DFT results

Formula  Symmetry  System  Theory  Remark  Result
Cr₄Cu₂CN  Pmm2  -  PET-OMat-S (machine-learned potential)  doubtful: the cell and its end members may not have kept one structure  energy of mixing from Cr2CuN and Cr2CuC in the Pmmn structure -0.303 meV/atom
Sc₃RhAl₃Si₂  P6̄2m  (101̄0) slab, 22.8 Å film  vdW-DF3-opt2  -  density of states within about 0.2 eV of the Fermi level 0.385 states/eV per atom
LuScO₃  P6₃/mmc  (112̄0) slab, 7.0 Å film  DFT (PBEsol)  -  calculated band gap 2.93 eV
Cd₃S₂Te  Cm  manganese dopant on a cadmium site (next to 3 S and 1 Te), 1 in 15  PBEsol+SOC  -  net spin moment of the cell 4.993 μB; largest spin moment on one atom 4.227 μB; largest orbital moment on one atom, in size 0.010 μB
Hf₈CN₅  Cm  neutral interstitial oxygen atom, 28-atom cell  r2SCAN meta-GGA  -  density of states within about 0.4 eV of the Fermi level 0.394 states/eV per atom
MgGaAlSeS₂Te  P1  -  PET-OMat-S (machine-learned potential)  -  transverse speed of sound in a polycrystal 2.345 km/s; elastic Debye temperature 261.4 K
Ti₂Co₂Cu₂GaIn  P4̄m2  -  r2SCAN meta-GGA  -  volume 13.5 Å³ per atom
Au3Ag7Sn  P3m1  -  WC  -  density of states within about 0.4 eV of the Fermi level 0.288 states/eV per atom
Pt₃PdNi₄  P4mm  -  r2SCAN meta-GGA  doubtful: it includes the strain energy of another functional's geometry  energy of formation -0.08 eV per atom
CsH2N  P1  neutral H interstitial, 52-atom cell  HSE06 hybrid DFT  -  calculated widest gap near the Fermi level 2.776 eV; calculated gap between filled and empty levels 0.000 eV
TaFePt₂  I4/mmm  -  r2SCAN meta-GGA  -  energy of formation -0.61 eV per atom
SrPdP  I41md  (100) surface, 6.3 Å film  MS1  -  work function 3.49 eV
Co₃N  P6₃22  arsenic dopant on a cobalt site, 1 in 18  DFT (PBEsol)  -  substitution energy 1.12 eV
SrRuSn₃  I4mm  -  HSE06 hybrid DFT  -  density of states within about 0.2 eV of the Fermi level 0.608 states/eV per atom
Cu₂O₃  Fdd2  (010) slab, 8.9 Å film  HISS  -  calculated smallest direct gap 2.147 eV
CaCuZnAl  R3m  (112̄0) slab, 6.4 Å film  r2SCAN meta-GGA  -  work function 4.02 eV
Mg₄Zn₂Cd₂TeSSe₆  Cm  -  HSE06 hybrid DFT  doubtful: it includes the strain energy of another functional's geometry  energy of mixing from Mg2ZnCdSSe3 and Mg2ZnCdTeSe3 in the Cm structure 2.822 meV/atom
Ta₃W₄Cr  P4/mmm  molybdenum dopant on a chromium site, 1 in 4  HSE06 hybrid DFT  -  substitution energy -1.33 eV
La2Ni2O5  P42/m  (101) surface, 8.3 Å film  HSE06 hybrid DFT  -  calculated band gap 2.57 eV
La₅SiTe₄  I4/m  yttrium dopant on a lanthanum site (next to 2 Si and 4 Te), 1 in 20  PET-MAD-S 1.6 (machine-learned potential)  -  substitution energy 0.53 eV
hexagonal graphite (C)  -  cobalt substitutional (site 1 of 2), 6.25% Co  rev-vdW-DF2  -  lattice constant a 2.539 Å; mean distance from the doped site to its 3 nearest neighbours 1.654 Å; change in volume per atom 7.229 %
Rb₂WClI₂Br₃  Fmm2  -  r2SCAN meta-GGA  -  mean distance from I to its nearest neighbour 2.755 Å
monoclinic ZrO2  P21/c  W substituting for Zr, 1 in 8  HSE06 hybrid DFT  doubtful: differences from other cells or methods may come from unequal k-meshes, smearings or other settings  largest spin moment on one atom 1.086 μB
Fe5Sn  P-3m1  -  DFT (PBEsol)  -  lowest optical phonon at the zone centre (negative if imaginary) 148.6 cm⁻¹